Computed values

Formula	System	Method	Ge-N Wiberg bond order (bond to the leaving group)	Intrinsic atomic orbital charge on the central Ge [e]	Intrinsic atomic orbital charge on the leaving N [e]	Ge-O Wiberg bond order (forming bond)
first transition state in the aqueous cleavage of the Ge-N bond of GeF3-NHGe(OH)3 (a cluster model of the oxidised surface of a nitride of Ge) by HF2⁻	3 further explicit waters, etchant at 1 mol/L, associative path; at this point: Ge-O forms	ωB97M-V/SMD//B3LYP-D4	0.93	1.92	-1.10	0.03